Computed values

| Crystal | Case | Method | Remark | Result |
|---|---|---|---|---|
| copper occupying ruthenium sites at a Σ7 (321)/[-111] symmetrical tilt boundary in RuAl with the CsCl structure | 3.0 at/nm² of solute | LAK + Landauer transport | the same calculation in r2SCAN missed its lab check on pure metals' clean boundaries; may not be converged | additional specific resistance due to the solute -0.13 fΩ m²; RA 1.05 fΩ m²; average reflection probability R 58.8 %; ballistic Landauer conductance per unit area 0.5609 ×10¹⁵ S/m² |
| Mg at the Σ19 (331)[1-10] symmetric tilt grain boundary in fcc Al | substituting for Al, 2.88 solute atoms per nm² | PBEsol + Landauer transport | the same calculation in r2SCAN missed its lab check on pure metals' clean boundaries; may not be converged | additional specific resistance due to the solute 0.062 fΩ m²; RA 0.401 fΩ m²; average reflection probability R 36.9 %; ballistic Landauer conductance per unit area 0.9206 ×10¹⁵ S/m² |
| Ta impurity at the fcc Rh Σ9 (114)[1-10] symmetric tilt GB | substituted for Rh, areal solute concentration 0.82 atoms/nm² | r²SCAN + Landauer transport | this method missed its lab check on pure metals' clean boundaries; may not be converged | additional specific resistance due to the solute 0.039 fΩ m²; RA 0.449 fΩ m²; average reflection probability R 51.6 %; ballistic Landauer conductance per unit area 1.149 ×10¹⁵ S/m² |
| Mg at the Σ5 (310)[001] symmetric tilt grain boundary in fcc Ir | substituting for Ir, 1.07 solute atoms per nm² | LAK + Landauer transport | the same calculation in r2SCAN missed its lab check on pure metals' clean boundaries; may not be converged | additional specific resistance due to the solute -0.016 fΩ m²; RA 0.804 fΩ m²; average reflection probability R 61.8 %; ballistic Landauer conductance per unit area 0.7690 ×10¹⁵ S/m² |
| Ag substituting for Cu at the Σ5 (310)[001] symmetric tilt grain boundary in θ-CuAl2 | 1.1 at/nm² of solute | r²SCAN + Landauer transport | this method missed its lab check on pure metals' clean boundaries; may include another fault beside the boundary; may not be converged | additional specific resistance due to the solute -0.001 fΩ m²; RA 0.501 fΩ m²; average reflection probability R 31.7 %; ballistic Landauer conductance per unit area 0.6323 ×10¹⁵ S/m² |
| Σ5 (310) symmetric tilt grain boundary about the [001] axis in L12 Al3Sc, with Ta substituting for Sc | 1.89 at/nm² of solute | PBEsol + Landauer transport | the same calculation in r2SCAN missed its lab check on pure metals' clean boundaries; may not be converged | additional specific resistance due to the solute 0.040 fΩ m²; RA 1.80 fΩ m²; average reflection probability R 51.1 %; ballistic Landauer conductance per unit area 0.2844 ×10¹⁵ S/m² |
| NiAl (CsCl prototype) with Ni replaced by Ti at the Σ5 [001](210) STGB | 5.45 at/nm² of solute | PBEsol + Landauer transport | the same calculation in r2SCAN missed its lab check on pure metals' clean boundaries; the solute changed the boundary's structure; may not be converged | additional specific resistance due to the solute 0.205 fΩ m²; RA 0.988 fΩ m²; average reflection probability R 50.2 %; ballistic Landauer conductance per unit area 0.5083 ×10¹⁵ S/m² |
| Mn impurity at the hcp Ru (11-24)[1-100] symmetric tilt GB | substituted for Ru, areal solute concentration 3.1 atoms/nm² | r²SCAN + Landauer transport | this method missed its lab check on pure metals' clean boundaries; what a magnetic solute adds depends strongly on the functional; may not be converged | additional specific resistance due to the solute -0.055 fΩ m²; RA 0.687 fΩ m²; average reflection probability R 54.8 %; ballistic Landauer conductance per unit area 0.7967 ×10¹⁵ S/m² |
| nitrogen at the Σ17 (410)[001] symmetric tilt grain boundary in fcc copper | interstitially segregated, 3.79 solute atoms per square nanometre | PBEsol + Landauer transport | the same calculation in r2SCAN missed its lab check on pure metals' clean boundaries; may not be converged | additional specific resistance due to the solute 0.504 fΩ m²; RA 0.632 fΩ m²; average reflection probability R 41.9 %; ballistic Landauer conductance per unit area 0.6626 ×10¹⁵ S/m² |
| N impurity in a Σ13 [001](510) symmetric tilt boundary of BCC W | interstitially segregated, 3.91 solute atoms per square nanometre | r²SCAN + Landauer transport | this method missed its lab check on pure metals' clean boundaries; the solute changed the boundary's structure; may not be converged | additional specific resistance due to the solute 0.674 fΩ m²; RA 1.46 fΩ m²; average reflection probability R 56.2 %; ballistic Landauer conductance per unit area 0.3847 ×10¹⁵ S/m² |
| P-for-Ti substitution at the (101) twin boundary of C54-TiSi2 | 1.24 solute atoms per square nanometre, a-axis shortest, c-axis longest | r²SCAN + Landauer transport | this method missed its lab check on pure metals' clean boundaries; may not be converged | additional specific resistance due to the solute 0.368 fΩ m²; RA 1.35 fΩ m²; average reflection probability R 46.5 %; ballistic Landauer conductance per unit area 0.3443 ×10¹⁵ S/m² |
| oxygen occupying interstitial sites at the (101) twin boundary of MnP-structured NiSi | 0.99 at/nm² of solute | PBEsol + Landauer transport | the same calculation in r2SCAN missed its lab check on pure metals' clean boundaries; a lower structure may exist; may not be converged | additional specific resistance due to the solute 0.59 fΩ m²; RA 2.20 fΩ m² |
| Ti at the Σ9 symmetric tilt GB in bcc Mo with boundary plane (221) and tilt axis [1-10] | substituted for Mo, areal solute concentration 3.36 atoms/nm² | LAK + Landauer transport | the same calculation in r2SCAN missed its lab check on pure metals' clean boundaries; may not be converged | additional specific resistance due to the solute -0.090 fΩ m²; RA 0.854 fΩ m²; average reflection probability R 49.6 %; ballistic Landauer conductance per unit area 0.5801 ×10¹⁵ S/m² |
| Al substituting for Si at the Σ3 (112)[1-10] symmetric tilt grain boundary in fluorite CoSi2 | 2.89 solute atoms per nm² | r²SCAN + Landauer transport | this method missed its lab check on pure metals' clean boundaries; may not be converged | additional specific resistance due to the solute 0.16 fΩ m²; RA 1.86 fΩ m²; average reflection probability R 60.2 %; ballistic Landauer conductance per unit area 0.3230 ×10¹⁵ S/m² |